Computed values

formula, space group, method, result
rhombohedral BaIn2Sn9, R-3m, r2SCAN, volume per atom 30.6 Å³ per atom
monoclinic Rb3CmO4, P2/c, r2SCAN, average QTAIM atomic volume of Rb 25.9 Å^3; mean Bader volume per curium atom 15.6 Å^3; average QTAIM atomic volume of O 16.8 Å^3
hexagonal HfSc2Zn6, P6/mmm, r2SCAN, L* 75; redness (a*) 4; color parameter b* 8; chroma (C*ab) 9
tetragonal CsMg4P2Sb, P4/mmm, r2SCAN+rVV10, formation energy relative to the convex hull 77 meV per atom; cohesive energy Ec 2.96 eV atom⁻¹; density 3.15 g cm⁻³; formation energy per atom including spin-orbit coupling -0.714 eV atom⁻¹
NASICON-type O12P3RbZr2, -, r2SCAN, ab-plane effective electron mass 7.3 m_0; electron effective mass along c 4.1 m_0
tetragonal Ba3Hf2Se7, I4/mmm, r2SCAN+rVV10 shifted to the HSE06 gap, refractive index for 589 nm light polarised normal to the c axis 3.35; refractive index at 589 nm for light polarized along c 3.42
BaZnO2, R-3m, r2SCAN, density-of-states mass of conduction electrons 0.59 m_0; conduction-band effective DOS at 300 K 1.2e+19 per cm³; energy offset of the second conduction band from the first 4.09 eV; hole effective mass 1.8 m_0; hole density-of-states effective mass 4.8 m_0; effective valence band density of states (300 K) 2.6e+20 per cm³
monoclinic Si, C2/m, r2SCAN, heat of formation 0.08 eV atom⁻¹
rhombohedral Am6MoO12, R-3, r2SCAN, heat of formation -3.08 eV atom⁻¹
monoclinic Co3H2NaO12P3, C2/c, r2SCAN+U, single-crystal elastic constant C44 38.5 GPa; single-crystal elastic constant C55 54.9 GPa; single-crystal elastic constant C66 43.5 GPa; single-crystal elastic constant C15 5.3 GPa; single-crystal elastic constant C25 2.0 GPa; single-crystal elastic constant C35 -6.6 GPa
Heusler-type Mn3Si, -, r2SCAN, Mn 3d PDOS at EF (states/eV/Mn atom) 0.64; Si 3p PDOS at EF (states/eV/Si atom) 0.031
BaPt4B, P6/mmm, r2SCAN, worst-axis ρ0λ 35.8 ×10⁻¹⁶ Ω m²
tetragonal Co2PdV2, P4/mbm, r2SCAN, spectral position of the reflectivity minimum 660 nm; reflectivity at the bottom of the spectral dip 59 %
tetragonal Al7Co6Nd7, P4/mbm, r2SCAN, occupation n_5d per Nd atom 2.4; barycentre of the filled part of the Nd 5d band referenced to the Fermi energy -2.06 eV; occupation n_3d per Co atom 7.9; barycentre of the filled part of the Co 3d band referenced to the Fermi energy -1.68 eV; occupation n_3p per Al atom 2.2; barycentre of the filled part of the Al 3p band referenced to the Fermi energy -2.29 eV
rhombohedral Ba8NS3Se3, R-3m, r2SCAN+rVV10, DOS(EF) 0.14 per eV per atom
tetragonal O4TaTi, I41md, GW (G0W0@HSE06), "calculated smallest direct band-gap energy Eg,dir 2.42 eV; calculated E_gap with SO coupling 2.35 eV; Z factor at the valence band edge 0.74; renormalisation factor Z at the conduction-band minimum 0.80"